[r²SCAN] fergusonite neodymium niobate, at a temperature of 600 K: frequency at 50% cumulative lattice thermal conductivity = 75 1/cm, frequency at 90% cumulative lattice thermal conductivity = 387 1/cm
[r²SCAN] C15b HfNi₅ (remark: without LO-TO splitting): highest Γ-point phonon frequency = 410 1/cm
[r²SCAN] calcium diazenide [I4/mmm, No. 139]: root-mean-square displacement of calcium along the c axis at 298 K = 0.095 Å, rms displacement of Ca perpendicular to c at 298 K = 0.095 Å, root-mean-square displacement of nitrogen along the c axis at 298 K = 0.100 Å, rms displacement of N perpendicular to c at 298 K = 0.108 Å
[r²SCAN] PdSO4 [P42/m] (remark: without LO-TO splitting): highest Γ-point phonon frequency = 1148 1/cm
[PBEsol + spin-orbit coupling] Ba₃Ir₄Sn₄ [I-43m, No. 217]: ωp = 2.3 eV, rms Fermi velocity = 0.28 ×10⁶ m/s, N(EF) for both spins = 0.66 per eV per atom, total e–ph coupling constant = 0.42, electron-phonon coupling parameter for transport = 0.41, phonon energy ħω where cumulative λtr(ω) reaches λtr/2 = 11 meV
[r²SCAN] scandium tantalate [Pnc2, No. 30]: per-axis rms displacement of Sc atoms from equilibrium at 298 K = 0.066 Å, per-axis rms displacement of Ta atoms from equilibrium at 298 K = 0.056 Å, per-axis rms displacement of O atoms from equilibrium at 298 K = 0.074 Å
[r²SCAN+rVV10] BaIn₂Se₄ [I422, No. 97], at a temperature of 300 K: κ_lat = 1.9 W m-1 K-1, isotopically pure lattice thermal conductivity = 1.9 W m-1 K-1, lattice thermal conductivity at a grain size of 100 nm = 1.4 W m-1 K-1, lattice contribution to the thermal diffusivity = 1.5 mm²/s, isochoric heat capacity per unit volume = 1.29 MJ/(m³ K), heat-capacity-weighted anharmonic linewidth (% of frequency) = 2.1
[r²SCAN+U] BiNi₂InO₆ [R3, No. 146]: mean force-constant self-term for Bi = 424 N/m, mean force-constant self-term for Ni = 199 N/m, mean force-constant self-term for In = 247 N/m, mean force-constant self-term for O = 187 N/m